Calculated properties

[r²SCAN] an As vacancy with added H near the interface of Al2O3 on As-terminated GaAs(001), 0.7 Å into the GaAs from interface 1, the upper As-terminated (001) face of GaAs against Al2O3 (remark: one site in one model; includes a wider rearrangement of the stack; the defect moves or rebonds away from this site; its depth differs with its charge; not checked against measurements): E_bind(H) w.r.t. H_i 7.3 Å into GaAs, positive if bound, EF = E_midgap of GaAs = 2.04 eV